Computed values

Q: What does r2SCAN give for potassium hexafluoroarsenate (KAsF$_6$) (R-3, No. 148)?
A: The hole self-trapping energy is 1.58 eV and the depth of the self-trapped hole's level is 4.18 eV.

Q: What does r2SCAN+rVV10 give for Pb$_2$ZnTeO$_6$ (Fm-3m, No. 225)?
A: The hole mass in the heaviest direction is 1.27 mₑ, the holes' distance to the next band at their edge is 0.03 eV, the electrons' least distance to the next band, among the states near their edge is 4.99 eV and the holes' least distance to the next band, among the states near their edge is 0.00 eV.

Q: What does HSE06 give for Ba3SiO5 (I4/mcm)?
A: The computed least direct gap is 5.04 eV.

As measured, Ga2O3 (C2/m) has a density of 5.88 g/cm³ (β, X-ray density) and a cohesive energy of 4.94 eV per atom (heats of formation).
Q: What does r2SCAN give for β-gallium oxide (C2/m, No. 12)?
A: The density is 5.93 g/cm³, the energy above competing phases is -343 meV/atom and the cohesive energy is 4.93 eV/atom.

Task: estimate the HSE06 result for sodium trifluorostannate (NaSnF$_3$) (Pnma, No. 62).
Answer: computed band gap 4.73 eV

Measurements on ZnWO4 (P2/c) find a formation enthalpy of -1273.8 kJ/mol (monoclinic, 298 K).
Q: What does r2SCAN give for zinc tungstate (ZnWO$_4$) (P2/c, No. 13)?
A: The energy of formation is -2.14 eV per atom.

Task: estimate the HSE06 result for SrBe$_2$H$_6$ (I4/mmm, No. 139).
Answer: computed least direct gap 3.67 eV

Q: What does VASP (PBE) give for NC/3C-SiC(111) (Si face, ε = −3%)?
A: The grafting energy is -0.0334 eV per site, the ionisation potential is 9.89 eV and the electron affinity is 8.78 eV.